Computed values

- InGaSnO5 (space group P2/m), start: r²SCAN: GW (G0W0 from r²SCAN) calculated band-gap energy 3.9 eV